{"compound": "ZrHfO4", "space_group": "#7", "system": "La incorporated on the Zr sublattice next to Sc incorporated on the Hf sublattice, polar orthorhombic phase, Hf and Zr in alternate (001) planes, charge -1, spin 1/2, about C1 symmetry, nucleus: O with 1 Zr at 2.11 Å, 2 Hf at 2.13 to 2.25 Å and 1 La at 2.46 Å, 4.68 Å from the atom with the most spin", "method": "r²SCAN on HSE06 geometries", "remark": "this charge is never the stable one; in a test radical the isotropic part was over 25% off the all-electron value", "isotropic ¹⁷O hyperfine coupling a [MHz]": -4.39, "axial ¹⁷O hyperfine coupling b (A∥ = a + 2b) [MHz]": -3.46}
{"compound": "cubic Y2O3", "system": "Ge incorporated on the Y sublattice, charge 0, spin 1/2, on the Y site with 6 O at a mean 2.28 Å, about C3 symmetry, nucleus: Ge with 3 O at 1.89 Å, part of the defect and with the most spin", "method": "PBEsol on HSE06 geometries", "remark": "this charge is never the stable one", "quadrupole coupling eQVzz/h of ⁷³Ge [MHz]": -2.04, "net spin on the atom (in its Voronoi cell) [electrons]": 0.413}
{"compound": "Ru", "space_group": "#194", "system": "ordered Be-for-Ru substitution (1 per 16 Ru sites), neutral Ru15Be supercell, space group P-6m2", "method": "r2SCAN meta-GGA", "remark": "good to about 1 Å³", "volume change per Be atom (from the pure host) [Å³]": -2.9}
{"compound": "β-Ga2O3", "system": "Ca incorporated on the Ga sublattice next to Hf incorporated on the Ga sublattice, charge +1, spin 1/2, on the Ga site with 6 O at a mean 2.00 Å and the Ga site with 6 O at a mean 2.00 Å, about C1 symmetry, nucleus: Ga with 6 O at 1.94 to 2.08 Å, 4.35 Å from the atom with the most spin", "method": "DD-PBE0 on HSE06 geometries", "remark": "the isotropic part lacks core polarization", "isotropic ⁶⁹Ga hyperfine coupling a [MHz]": -8.71, "axial ⁶⁹Ga hyperfine coupling b (A∥ = a + 2b) [MHz]": 0.76}
{"compound": "O2 adsorbed on H-terminated 4H-SiC(000-1), with one H on each top C atom", "system": "coverage 1.02 per nm², reacted: O2H (with H from the surface, on C)", "method": "RPBE-D3//r²SCAN+rVV10", "remark": "not checked against measurements; other products may be lower", "reactive adsorption energy from the gas (negative if exothermic) [eV]": -0.17}
{"compound": "gas-phase transfer of the ethyl ligand from CpRu(CO)2Et to BCl3, yielding CpRu(CO)2Cl and BCl2CH2CH3", "method": "ωB97X-D3(BJ)", "activation entropy at 298 K and 1 bar (from separated reactants, singlet path) [J/(mol K)]": -180.7, "zero-point contribution to the activation enthalpy (from separated reactants, singlet path) [kJ/mol]": 1.1}
{"compound": "zinc-blende GaAs", "space_group": "#216", "system": "antisite As on the Ga sublattice next to B incorporated on the Ga sublattice, global-minimum configuration found for each charge state", "method": "DD-r²SCAN", "lowest principal value of the elastic dipole (positive if it expands the crystal) (charge 0) [eV]": -10.4, "middle principal value of the elastic dipole (positive if it expands the crystal) (charge 0) [eV]": -8.2, "highest principal value of the elastic dipole (positive if it expands the crystal) (charge 0) [eV]": 2.2}
{"compound": "V", "space_group": "Im-3m", "system": "F migration by the interstitial mechanism, at the highest saddle for diffusion in three dimensions, F next to 4 V", "method": "r2SCAN meta-GGA", "remark": "run without spin, though r2SCAN would give the crystal moments", "vibrational energy ħω of F in the fixed host (lower of two modes across the path) [meV]": 64, "vibrational energy ħω of F in the fixed host (higher of two modes across the path) [meV]": 64}